H₂O adsorbed on H-terminated Si(111), with one H on each top Si atom, coverage 0.87 per nm², intact by r²SCAN+rVV10 -> minimum non-bonding H···H separation, adsorbate to surface 1.93 Å, largest-magnitude change in O-H bond length on adsorption (signed) 0.003 Å